Computed values

Crystal & Space group & Case & Theory & ΔE_sub [eV] \\
\hline
Sc₆In₂O & Fm3̄m, cubic & Pb_{In} center, 1-in-8 replacement & MACE-MPA-0 (machine-learned potential) & 0.20 \\